Calculations on the reaction RuO(cymene)* → Ru(cymene)* + O* on Ru(10-11) (cymene: p-cymene) with rev-vdW-DF2 yield a ruthenium-oxygen distance in the activated complex (bond being broken) of 2.48 Å, an abs(ν_imag) at the TS, rigid slab of 266 cm⁻¹, a net Bader charge of the adsorbate at the transition state of -1.12 e and a zero-point energy correction to the forward activation energy of -0.03 eV.